Calculated properties

When B19 PtTi is calculated with DFT-r2SCAN, the crystallographic density Dx is 13.04 g/cc, the formation energy with respect to competing phases is 6 meV per atom and the DOS at EF is 0.75 per eV per atom.
When tetragonal BiSrCl in P4/nmm, no. 129 is calculated with r2SCAN+rVV10, the crystallographic density Dx is 6.11 g/cc, the formation energy with respect to competing phases is 63 meV per atom, the cohesive energy per atom is 3.70 eV atom⁻¹ and the DOS at EF is 0.10 per eV per atom.
We ran DFT-r2SCAN on AuScO2 in R-3m and found that its crystallographic density Dx is 8.24 g/cc, its formation energy with respect to competing phases is 18 meV per atom and its cohesive energy per atom is 5.71 eV atom⁻¹.
When orthorhombic ZnVB in Cmcm, no. 63 is calculated with DFT-r2SCAN, the crystallographic density Dx is 6.52 g/cc, the formation energy with respect to competing phases is 190 meV per atom, the cohesive energy per atom is 4.53 eV atom⁻¹ and the DOS at EF is 0.54 per eV per atom.
In the lab, ZnYCsSe3 (Cmcm) shows a density of 4.864 g/cm³ (orthorhombic, 153 K, calculated from lattice parameters, X-ray). We ran r2SCAN+rVV10 on orthorhombic ZnYCsSe3 in Cmcm, no. 63 and found that its crystallographic density Dx is 4.90 g/cc, its formation energy with respect to competing phases is -27 meV per atom and its cohesive energy per atom is 4.15 eV atom⁻¹.
When orthorhombic ZrSCl in Pmmn, no. 59 is calculated with r2SCAN+rVV10, the crystallographic density Dx is 3.93 g/cc, the formation energy with respect to competing phases is 7 meV per atom, the cohesive energy per atom is 5.45 eV atom⁻¹ and the DOS at EF is 0.36 per eV per atom.
In experiments on PtO2 (P-3m1), the density is 10.2 g/cm³. When cubic PtO2 in Fd-3m, no. 227 is calculated with DFT-r2SCAN, the crystallographic density Dx is 9.02 g/cc, the formation energy with respect to competing phases is 73 meV per atom and the cohesive energy per atom is 4.34 eV atom⁻¹.
When InLa3N (Pm-3m) is measured, the density is 6.821 g/cm³ (cubic, calculated from X-ray lattice parameter). We ran DFT-r2SCAN on inverse perovskite InLa3N and found that its crystallographic density Dx is 6.68 g/cc, its formation energy with respect to competing phases is -74 meV per atom, its cohesive energy per atom is 4.83 eV atom⁻¹ and its DOS at EF is 0.43 per eV per atom.
We ran DFT-r2SCAN on cubic Sc3BCl3 in Pm-3m, no. 221 and found that its crystallographic density Dx is 3.22 g/cc, its formation energy with respect to competing phases is 154 meV per atom, its cohesive energy per atom is 4.74 eV atom⁻¹ and its DOS at EF is 0.26 per eV per atom.
When hexagonal BiCuZr in P6_3/mmc, no. 194 is calculated with r2SCAN+rVV10, the crystallographic density Dx is 10.19 g/cc, the formation energy with respect to competing phases is 265 meV per atom, the cohesive energy per atom is 4.29 eV atom⁻¹ and the DOS at EF is 0.80 per eV per atom.
When orthorhombic PdLi4H4 in Cmcm, no. 63 is calculated with DFT-r2SCAN, the crystallographic density Dx is 2.76 g/cc, the formation energy with respect to competing phases is 88 meV per atom and the cohesive energy per atom is 2.57 eV atom⁻¹.
When tetragonal YCs2F5 in P4/mmm, no. 123 is calculated with DFT-r2SCAN, the crystallographic density Dx is 3.70 g/cc, the formation energy with respect to competing phases is 58 meV per atom and the cohesive energy per atom is 4.91 eV atom⁻¹.